DFT results

formula & symmetry & case & method & result & measured \\
\hline
rock-salt YN & Fm-3m & (001) surface, 12.3 Å film & r²SCAN & electron affinity 2.7 eV & - \\
AlN & #225 & (110) facet, 4.3 Å thin film & GGA-PBE & work function φ 4.3 eV & AlN (P63mc): work function = 4.7 eV \\